Simulation summary

crystal & space group & system & method & remark & result \\
\hline
ZrHfO4 & Pc, no. 7 & pair made of an Y substitutional on Zr and an Al substitutional on Hf, atomically ordered alloy & HSE06 & - & binding energy (positive if they attract) (Fermi level at mid-gap) -0.02 eV; binding energy (positive if they attract) (Fermi level at the conduction band's bottom) -0.02 eV \\
orthorhombic perovskite ZrCaO3 & - & O vacancy, 4c site (0.46, 0.25, 0.61), most favorable growth conditions for this defect & r2SCAN with HSE06 band edges & further charges may be stable & formation energy with Fermi level at valence band top (charge +2) -6.79 eV; formation energy with Fermi level at valence band top (charge +1) -3.10 eV; formation energy with Fermi level at valence band top (charge 0) 1.51 eV \\